| crystal | space group | system | method | computed band gap [eV] |
|---|---|---|---|---|
| Cd5ZnTe3SSe2 | Cm | - | LDA | 0.25 |
| NaCd2GaSe2S2 | Fmm2, no. 42 | - | HSE06 | 2.37 |
| WZr4TiN6 | P4mm, no. 99 | in the unit cell of HfZr4TiN6 | r²SCAN | 0.00 |
| In2Ga2STe2Se | Pm, no. 6 | - | LDA | 0.34 |